Simulation summary

Formula, System, Theory, Remark, "Integrated IR absorption intensity per cell, polarised along the surface normal [km/mol]"
α-cristobalite SiO2(101) with 4.9 single silanols per nm², "band of the bend of OH bonded to Si (the 2nd highest in wavenumber of 3 such; one mode per cell) at the reacting site after the step O-H* + Mo(NtBu)2(NMe2)2 → O-Mo(NtBu)2(NMe2)* + HNMe2, 1.6 nm² cell", DFT (PBEsol), not checked against measurements; the product may have lower forms, 77